ordered Na0.5Li0.5CuSe in P4mm, #99 (+3% uniaxial strain along [001]) was studied in MACE-MPA-0 (machine-learned potential), where its lowest optical phonon at the zone centre (negative if imaginary) equals 67.36 cm⁻¹.
Fe3CoPt4Mn4 in Pmm2, #25 was studied in GGA-PBE, where its density equals 12.15 g/cm³, its mean distance to the nearest neighbour equals 2.662 Å, its lattice constant a equals 3.826 Å, its lattice constant b equals 3.830 Å, its lattice constant c equals 11.44 Å and its mean distance from the Mn site to its 12 nearest neighbours equals 2.707 Å.
Within HSE, PbGeBr6 in P312, #149 is found to have a computed smallest direct gap of 2.244 eV.
Within LDA, GeBiSbS4 in I-4m2, #119 (at 6 GPa) is found to have a volume of 21.1 Å³ per atom.
Experiment gives Ni (P63/mmc) a = 2.5, c = 4.09 Å (α, hcp). Experiment gives Ni (cubic, Fm-3m) a density of 8.9 g/cm³ (293 K). Within GGA-PBE, hexagonal close-packed nickel is found to have a density of 8.943 g/cm³, a mean distance to the nearest neighbour of 2.481 Å, a lattice constant a of 2.481 Å, a lattice constant c of 4.089 Å and a shortest distance from Ni to another atom of 2.481 Å.
Within GGA-PBEsol, NaCuHfN2 in P-4m2, #115 is found to have a bulk modulus of 75 GPa.
W2MoGeSi5 in Cm, #8 (+3% biaxial strain in the (001) plane) was studied in r²SCAN, where its density of states within about 0.2 eV of the Fermi level equals 0.094 states/eV per atom, its energy relative to the unstrained cell equals 39.43 meV/atom and its mean in-plane stress, positive in tension equals 14.33 GPa.
Within PET-OMat-S (machine-learned potential), TiCo2PtSi4 in Pm, #6 (remark: without LO-TO splitting) is found to have a highest zone-center phonon frequency of 407 cm⁻¹.
ordered In0.5Ga0.5N in P-4m2, #115 was studied in GFN1-xTB (tight binding) (remark: without LO-TO splitting), where its highest zone-center phonon frequency equals 437 cm⁻¹.
Within LDA, Ag3In3Sn2 in Pmm2, #25 is found to have a density of states within about 0.2 eV of the Fermi level of 0.358 states/eV per atom.
As measured, KO4I (I41/a) has a refractive index of 1.6205 (tetragonal, at 589 nm). KO4I in I41/a, #88 was studied in GGA-PBE, where its lowest optical phonon at the zone centre (negative if imaginary) equals 60.53 cm⁻¹, its mean electronic relative permittivity equals 2.664, its long-wavelength refractive index (mean over directions) equals 1.632 and its birefringence (extraordinary less ordinary index) equals 0.035.
Within GGA-PBEsol, TaNbCN in Pm, #6 (-1% biaxial strain in the (001) plane) is found to have a longest distance from Nb to its first shell of neighbours of 2.241 Å and a strain normal to the (001) plane of 0.606 %.
Within GGA-PBEsol, monoclinic hafnia in P21/c, #14 (at 5 GPa) is found to have a longest distance from Hf to its first shell of neighbours of 2.199 Å and a change in volume of -2.875 %.
Within LDA, MgZn7O8 in Pm (+1.6% uniaxial strain along [010]) is found to have a mean electron effective mass of 0.17 electron masses.
MnFeCo3Ni3 in P-4m2, #115 (+1.2% biaxial strain in the (001) plane) was studied in LDA, where its density of states within about 0.2 eV of the Fermi level equals 1.266 states/eV per atom, its spin polarisation near the Fermi level equals 14.80 % and its largest spin moment on one atom equals 2.433 μB.
Pb3NSb in Pm-3m, #221 was studied in r²SCAN, where its volume equals 26.2 Å³ per atom.